AgInSb (Ima2) by PET-OMAD-S (machine-learned potential) → incompressibility 68 GPa
In8As7Sb (P-4m2) by GGA-PBEsol → incompressibility 54 GPa
Mg2Ge (P4/nmm) by GGA-PBEsol → incompressibility 53 GPa [experiment: Mg2Ge (Fm-3m): bulk modulus = 54.6 GPa (Voigt average from measured stiffnesses)]
Ta3S2 (I4/mmm) by rVV10 → incompressibility 79 GPa
In3BP3Sb (P3m1) by PET-OMAD-S (machine-learned potential) → incompressibility 61 GPa
ordered Mg0.5Cd0.5Se (I-42d) by GGA-PBEsol → incompressibility 50 GPa
TaWNbRu (F-43m) by PET-OMAD-S (machine-learned potential) → incompressibility 242 GPa
InGa5Al2O12 (P1) by GGA-PBEsol → incompressibility 188 GPa